Computed values

1. Sn3Ge4Si (Pmn21): HSE06 calculated smallest direct gap 0.36 eV
2. Zn2W3O8 (P63mc): HSE06 calculated smallest direct gap 3.12 eV, calculated E_g (with SOC) 2.97 eV, theoretical density 9.33 g/cc, decomposition energy (negative if stable) -23 meV/atom
3. monoclinic VCaKO₄ (Cc, monoclinic): HSE06 calculated smallest direct gap 5.68 eV, theoretical density 2.27 g/cc, decomposition energy (negative if stable) 51 meV/atom
4. monoclinic Ag₃LiSi₂O₆ (Pc, monoclinic): HSE06 calculated smallest direct gap 2.66 eV
5. rock-salt PbS: HSE06 calculated smallest direct gap 0.85 eV, calculated E_g (with SOC) 0.35 eV, theoretical density 7.49 g/cc, decomposition energy (negative if stable) -327 meV/atom; vs experimental value: smallest direct gap 0.41 eV (rocksalt, 300 K, direct), band gap 0.4 eV (bulk), density 7.5 g/cm³ (cubic)
6. hexagonal ZrBr₂ (P6₃/mmc, hexagonal): HSE06+D3 calculated smallest direct gap 1.86 eV, theoretical density 5.93 g/cc, decomposition energy (negative if stable) -86 meV/atom; vs experimental value: ZrBr2 (phase not stated): density 5 g/cm³
7. tetragonal AlBeMgAgTe₄ (I-4, tetragonal): r2SCAN+rVV10 calculated smallest direct gap 2.39 eV
8. monoclinic Bi₃SbSe₃ (P2₁/m, monoclinic): HSE06 calculated smallest direct gap 0.76 eV